DFT results

| formula | symmetry | system | method | result |
|---|---|---|---|---|
| rhombohedral NbTaLi₂O₆ | R3 | uniaxial [11-20] strain of -2.4% | DFT (PBEsol) | mean transverse strain 0.552 % |
| CrVS4 | P-6m2 | +6.75% shear strain between [11-20] and [0001] | PBE+D3(BJ) | net moment 0.11 μB per atom |